Relaxed structures from a DFT study of interstitial H near the interface of HfO2 on Si(001)

They can include metastable forms and reference structures, such as a clean host or a free molecule. Learned potentials proposed many of the starting structures, and made any amorphous part.

A periodic cell (H9Hf78O180Si208, net moment 1 μB), relaxed in HSE06:
475
Lattice="10.8885 10.8885 0 -10.8885 10.8885 0 -0.3885 -0.5417 31.6355" pbc="T T T"
O 1.351 9.355 0.182
O 1.343 20.24 0.201
O 1.21 4.135 0.301
O 1.164 15.002 0.334
Si -3.259 8.369 0.372
Si 7.671 8.424 0.399
Si 0.175 10.476 0.402
Si -5.551 10.674 0.433
Si 0.18 21.377 0.415
Si 2.434 3.07 0.53
Si 5.396 10.74 0.456
Si -3.555 13.978 0.514
Si 2.405 13.956 0.561
Si 0.001 5.18 0.655
Si 2.414 8.227 0.701
Si 5.846 15.845 0.737
Si -5.015 15.915 0.703
Si -0.044 16.044 0.677
Si 2.384 19.093 0.719
Si 7.463 14.065 0.773
Si 1.262 1.318 1.681
Si -1.552 9.461 1.678
Si 9.351 9.498 1.716
Si 1.241 12.194 1.692
Si -4.31 12.184 1.826
Si -1.563 4.028 1.939
Si 4.023 4.098 1.898
Si -4.18 6.783 1.899
Si 6.732 6.824 1.898
Si -6.963 9.477 1.909
Si 3.948 9.514 1.884
Si 6.555 12.232 1.887
Si 3.983 14.982 1.936
Si 1.165 6.74 1.966
Si -1.574 14.939 2.042
Si 1.128 17.616 1.993
Si -2.842 10.851 3.115
Si 8.034 10.874 3.139
Si -0.138 2.6 3.151
Si -5.589 8.11 3.241
Si -0.246 8.142 3.196
Si 5.295 8.13 3.234
Si -8.33 10.899 3.188
Si 2.561 10.902 3.188
Si -0.139 13.484 3.18
Si -0.257 19.04 3.218
Si 2.623 5.43 3.258
Si -2.823 5.468 3.302
Si -5.629 13.534 3.252
Si 5.226 13.55 3.306
Si 2.597 16.321 3.281
Si -2.858 16.378 3.337
Si 1.22 4.013 4.521
Si -4.205 9.508 4.527
Si 1.166 9.514 4.517
Si 6.68 9.514 4.536
Si 1.167 20.408 4.53
Si 3.929 6.799 4.62
Si -6.987 12.205 4.612
Si -1.517 12.178 4.555
Si 3.882 12.202 4.64
Si 9.379 12.194 4.553
Si -4.261 14.939 4.583
Si 1.215 14.902 4.555
Si 6.641 14.953 4.581
Si 3.924 17.686 4.633
Si -1.49 6.801 4.656
Si -1.496 17.701 4.681
Si 2.547 2.691 5.946
Si -0.109 5.392 5.921
Si -2.887 8.163 5.948
Si 2.528 8.16 5.916
Si -5.582 10.842 5.913
Si -0.174 10.837 5.933
Si 5.302 10.841 5.925
Si 10.712 10.846 5.935
Si -2.873 13.569 5.909
Si 8.018 13.576 5.91
Si -0.121 16.282 5.938
Si 2.529 19.052 5.924
Si 5.274 5.407 5.958
Si 7.99 8.172 5.964
Si 2.54 13.577 5.974
Si 5.281 16.298 5.961
Si 1.181 1.328 7.284
Si -1.504 4.049 7.261
Si 3.907 4.049 7.314
Si -4.245 6.792 7.289
Si 1.215 6.767 7.301
Si 6.638 6.786 7.292
Si -6.965 9.498 7.268
Si -1.527 9.496 7.319
Si 3.918 9.492 7.269
Si 9.361 9.505 7.324
Si -4.239 12.212 7.285
Si 1.171 12.21 7.294
Si 6.652 12.216 7.286
Si -1.513 14.931 7.268
Si 3.915 14.94 7.322
Si 1.213 17.659 7.309
Si -0.165 2.696 8.642
Si -2.862 5.422 8.608
Si -5.625 8.132 8.641
Si 5.259 8.127 8.643
Si -8.327 10.859 8.615
Si 2.559 10.855 8.618
Si -0.172 13.581 8.648
Si -2.868 16.308 8.612
Si 2.562 5.414 8.686
Si -0.168 8.12 8.659
Si -2.892 10.857 8.674
Si 7.995 10.862 8.679
Si -5.605 13.568 8.654
Si 5.288 13.567 8.659
Si 2.565 16.304 8.688
Si -0.17 19.012 8.662
Si -1.518 1.35 10.009
Si 1.184 4.04 10.029
Si -4.221 4.079 9.967
Si -1.527 6.75 10.015
Si -6.948 6.775 10.033
Si 3.938 6.771 10.035
Si -9.669 9.498 9.98
Si -4.282 9.488 10.014
Si 1.217 9.494 9.981
Si 6.604 9.486 10.013
Si -6.994 12.205 10
Si -1.524 12.235 10.011
Si 3.894 12.203 9.999
Si 1.184 14.927 10.027
Si -4.226 14.964 9.968
Si -1.529 17.638 10.015
Si -0.128 -0.015 11.329
Si -2.866 2.748 11.339
Si -2.938 8.083 11.349
Si 7.949 8.083 11.349
Si -0.129 10.872 11.329
Si -2.87 13.634 11.34
Si 2.546 2.668 11.384
Si -5.578 5.391 11.369
Si -0.164 5.404 11.399
Si 5.308 5.389 11.371
Si -8.324 8.148 11.36
Si 2.564 8.145 11.361
Si -5.659 10.847 11.373
Si 5.229 10.846 11.373
Si 2.546 13.556 11.383
Si -0.164 16.292 11.397
Si -1.533 9.486 12.575
Si 9.357 9.485 12.573
Si -4.306 12.31 12.615
Si 6.584 12.311 12.612
Si 3.939 4.022 12.708
Si 1.244 6.763 12.715
Si 3.939 14.911 12.705
Si 1.243 17.652 12.712
Si 1.196 1.317 12.78
Si -1.522 4.055 12.785
Si -4.26 6.725 12.792
Si 6.628 6.724 12.792
Si -7.005 9.482 12.779
Si 3.882 9.48 12.779
Si 1.195 12.205 12.779
Si -1.523 14.943 12.782
Si -2.902 10.924 13.795
Si 7.987 10.924 13.793
Si -0.198 8.143 13.944
Si -0.198 19.029 13.943
Si 2.646 5.401 14.079
Si -5.667 8.079 14.126
Si 5.221 8.077 14.126
Si -5.617 13.577 14.118
Si 5.271 13.578 14.115
Si 2.644 16.289 14.077
Si -0.127 2.718 14.155
Si -2.891 5.368 14.193
Si -8.347 10.852 14.182
Si 2.541 10.853 14.181
Si -0.128 13.607 14.153
Si -2.891 16.255 14.193
Si -4.214 9.59 15.139
Si 6.673 9.591 15.136
Si -1.648 1.313 15.282
Si -1.647 12.202 15.282
Si -1.424 6.768 15.393
Si -9.773 9.412 15.413
Si 1.115 9.416 15.414
Si -1.424 17.655 15.395
Si 1.305 4.087 15.497
Si -6.927 12.188 15.543
Si 3.959 12.191 15.54
Si 1.302 14.978 15.496
Si -4.299 4.023 15.581
Si -6.968 6.712 15.609
Si 3.923 6.711 15.611
Si -4.298 14.911 15.584
Si -2.78 8.346 16.423
Si 8.105 8.344 16.421
Si 10.319 10.591 16.548
Si 1.984 7.608 16.628
Si -0.569 10.595 16.552
Si 1.983 18.495 16.631
Si 0.33 5.861 16.695
Si -5.34 10.873 16.737
Si 5.545 10.874 16.731
Si 0.327 16.747 16.703
Si -3.21 13.177 16.756
Si 7.677 13.177 16.753
Si 2.907 2.958 16.87
Si 2.903 13.849 16.869
Si 5.137 5.197 17.091
Si 5.134 16.086 17.086
O -1.718 9.487 17.19
O 9.17 9.483 17.187
O -3.909 7.657 17.321
O 6.975 7.657 17.321
O -4.254 11.997 17.294
O 6.63 11.998 17.291
O 4.026 4.011 17.54
O 4.022 14.902 17.537
H -2.515 2.828 17.944
H -2.514 13.716 17.949
O -0.302 0.408 18.01
H 2.188 8.033 18.029
O -5.889 9.905 17.957
O 4.994 9.906 17.95
O -0.307 11.305 18.013
H 2.192 18.921 18.031
O -0.034 5.414 18.201
O -0.037 16.3 18.208
O 2.335 2.309 18.251
O 2.33 13.204 18.252
O -5.171 5.756 18.509
O 5.72 5.754 18.514
Hf -4.918 8.002 19.024
Hf 5.972 7.997 19.029
Hf -1.672 10.238 19.304
Hf 9.222 10.226 19.3
Hf 0.992 1.398 19.447
O -3.177 8.983 19.402
O 7.718 8.969 19.405
O -9.213 10.302 19.538
O 1.672 10.305 19.533
Hf 0.991 12.29 19.451
O -6.981 7.905 19.577
O 3.906 7.901 19.567
Hf -7.207 10.013 19.713
Hf 3.676 10.009 19.702
O -0.321 2.838 19.77
O -0.321 13.727 19.782
O -2.313 6.148 19.85
O -2.812 11.789 19.895
O 8.075 11.777 19.878
O -6.556 11.961 19.943
O 4.323 11.961 19.936
O -2.313 17.029 19.861
Hf -0.779 4.859 19.951
O 5.963 13.907 20.042
Hf -0.776 15.743 19.964
O -4.917 13.904 20.062
Hf -6.949 14.064 20.225
Hf 3.936 14.069 20.223
O -0.787 8.758 20.303
O -0.784 19.638 20.31
Hf -4.062 4.959 20.448
O 2.483 4.571 20.481
O 2.48 15.462 20.492
Hf -4.059 15.84 20.466
O -2.388 3.776 20.636
O -5.399 9.74 20.628
O 5.488 9.736 20.611
O -4.374 7.121 20.724
O 6.515 7.119 20.734
O -2.381 14.664 20.665
O -0.407 0.381 20.762
O -0.403 11.273 20.77
Hf -4.645 11.79 20.795
Hf 6.238 11.793 20.771
O 2.083 1.984 21.051
O 4.812 5.065 21.059
Hf 3.333 6.626 21.13
O 2.087 12.879 21.055
O 4.811 15.956 21.057
Hf 3.34 17.522 21.146
Hf -2.517 7.856 21.165
Hf -2.513 18.736 21.171
Hf -1.683 2.011 21.363
Hf -1.68 12.897 21.389
O 0.338 5.285 21.529
Hf -10.036 9.587 21.471
Hf 0.85 9.588 21.471
O 0.337 16.174 21.545
O 1.515 7.655 21.566
O -7.945 10.079 21.632
O 2.94 10.084 21.624
O 1.517 18.543 21.584
O -3.263 9.9 21.885
O 7.618 9.888 21.886
O -3.574 12.818 22.214
O 7.311 12.827 22.179
O -6.867 13.784 22.245
O 4.039 13.783 22.246
Hf 1.652 3.821 22.276
O -6.464 7.683 22.332
O 4.417 7.681 22.317
Hf 1.658 14.714 22.287
O -1.751 6.368 22.414
O -1.754 17.252 22.43
O -0.232 2.83 22.541
O -3.989 4.951 22.493
O -3.994 15.821 22.513
O 5.238 11.367 22.636
O -0.221 13.719 22.558
Hf 5.697 9.12 22.749
O -5.663 11.367 22.658
Hf 3.19 11.766 22.737
O -0.696 8.749 22.846
Hf -5.188 9.131 22.766
Hf -7.712 11.759 22.751
O 3.028 5.456 22.924
O 3.034 16.342 22.937
O -0.699 19.638 22.857
Hf 0.156 6.779 22.989
Hf 0.157 17.667 23.006
O -3.473 7.972 23.234
O 7.412 7.967 23.244
O -9.808 10.668 23.244
Hf -5.891 15.433 23.229
Hf 5.014 15.437 23.226
O 1.083 10.659 23.26
O -1.639 11.657 23.399
O 9.225 11.657 23.386
O 2.024 2.274 23.67
Hf -2.266 9.767 23.715
Hf 8.615 9.761 23.712
O 2.038 13.159 23.675
Hf -3.048 6.024 24.015
Hf -3.052 16.901 24.029
Hf 0.198 1.492 24.075
O 0.861 5.059 24.05
Hf -4.124 12.375 24.124
Hf 0.214 12.383 24.093
Hf 6.773 12.389 24.089
O 0.865 15.948 24.069
O 1.63 7.749 24.335
O -4.194 10.358 24.408
O 6.67 10.369 24.421
O -4.989 14.111 24.417
O 5.973 14.145 24.403
O 1.63 18.631 24.355
O -5.145 6.006 24.512
O 5.736 5.999 24.517
O 3.311 10.644 24.484
O -7.599 10.657 24.514
O -0.953 6.666 24.835
O -5.914 8.611 24.769
O 4.975 8.597 24.75
O -0.957 17.549 24.848
Hf 2.607 6.013 24.94
Hf 2.612 16.898 24.96
O 3.657 4.278 25.084
O 3.673 15.153 25.088
O -2.342 4.433 25.215
O -2.337 15.313 25.236
Hf -9.245 9.589 25.279
Hf 1.665 9.596 25.253
O 0.236 2.869 25.528
O 5.129 12.234 25.591
O 0.249 13.761 25.551
O -2.027 9.626 25.71
O 8.853 9.619 25.701
O -5.736 12.199 25.653
Hf -0.374 4.814 25.761
O -3.226 7.063 25.835
O -10.181 11.302 25.779
O 0.744 11.308 25.795
O -2.904 12.412 25.781
O 7.988 12.414 25.755
Hf -0.364 15.71 25.784
O -3.239 17.94 25.844
Hf -6.146 10.268 25.94
Hf 4.796 10.283 25.884
Hf -5.199 7.264 26.099
Hf 5.675 7.265 26.099
Hf -6.483 13.903 26.378
Hf 4.393 13.9 26.395
O 1.406 5.673 26.535
O -7.211 6.837 26.489
O 3.654 6.847 26.484
Hf -1.467 7.785 26.569
O 1.424 16.577 26.565
Hf -1.483 18.669 26.573
O 0.358 8.727 26.724
O 0.326 19.626 26.734
O -7.869 9.486 26.799
O 3.068 9.501 26.773
Hf -3.079 3.295 26.851
O -4.938 4.186 26.907
Hf -3.066 14.181 26.886
O -4.92 15.081 26.883
O 6.23 9.204 27.044
O -4.672 9.192 27.066
Hf 0.486 1.833 27.346
O 2.506 2.699 27.311
Hf -2.865 10.752 27.333
Hf 8.018 10.769 27.302
O 2.529 13.6 27.344
O -1.101 3.398 27.351
Hf 0.502 12.729 27.366
O -1.086 14.298 27.38
O -0.986 6.002 27.509
O -0.987 16.896 27.523
O -1.067 0.505 27.863
O 4.512 11.217 27.94
O -1.05 11.4 27.868
O -6.427 11.178 27.978
O 7.114 12.598 28.017
O -4.753 6.727 28.113
Hf 2.324 6.658 28.105
O 6.115 6.742 28.118
O -3.767 12.584 28.056
Hf 2.388 17.589 28.141
O -1.957 8.925 28.209
O 8.887 8.908 28.214
O -9.463 11.109 28.547
O 1.455 11.119 28.549
O -3.046 4.323 28.742
O 3.676 5.289 28.665
Hf -0.05 9.737 28.683
O -6.165 13.841 28.697
O 3.705 16.183 28.695
Hf -0.078 20.618 28.693
Hf 3.141 9.93 28.778
O 4.746 13.843 28.776
O -3.067 15.22 28.751
Hf -5.016 4.883 28.893
Hf -7.785 9.939 28.855
Hf -5.037 15.779 28.865
Hf -0.787 4.628 29.017
O -9.277 8.468 29.012
O 1.666 8.463 28.98
Hf -0.754 15.537 29.035
O 0.542 2.978 29.077
Hf 2.519 3.61 29.127
O 0.561 13.884 29.094
O 1.21 5.359 29.174
O -6.582 8.362 29.184
Hf -4.59 8.471 29.183
Hf 6.401 8.493 29.173
O -3.975 10.426 29.198
O 6.954 10.457 29.178
Hf 2.533 14.522 29.161
O 1.235 16.274 29.194
O 4.428 8.504 29.282
Hf -5.246 12.059 29.289
Hf 5.652 12.056 29.276
O -3.423 7.361 30.478
O 7.521 7.405 30.512
O -0.643 10.242 30.521
O 10.229 10.237 30.536
O -6.515 10.758 30.642
O 4.492 10.918 30.693
O -8.107 13.318 30.724
O -5.495 4.838 30.815
O 2.771 13.35 30.764
O -5.517 15.807 30.791
O -1.092 5.1 30.921
H 7.282 13.174 30.933
O -1.111 15.977 30.937
H -5.133 13.054 31.109
H -2.923 13.273 31.067
H 2.675 7.013 31.179
H 2.648 17.878 31.2
O -4.838 8.975 31.582
O 6.125 9.055 31.627
